DFT results

r2SCAN predicts that L12 Mn3Ge (space group Pm-3m) has a lead of the lowest order, collinear or not, over parallel spins of 239 meV per magnetic atom.

r2SCAN gives Ta2Mn3Si (space group P63/mmc) a lead of the lowest order, collinear or not, over parallel spins of 20 meV per magnetic atom.